DFT results

Task: estimate the RPBE result for Pt diffusion along the [11̄00] symmetric tilt boundary with a (112̄1) boundary plane in hcp Ru (remark: the same calculation in r2SCAN missed its lab check).
Answer: substitutional platinum energy relative to the most stable platinum state there 0.00 eV and relative energy of the substitutional Pt–vacancy pair on Ru sites, referenced to the most stable Pt state there 1.62 eV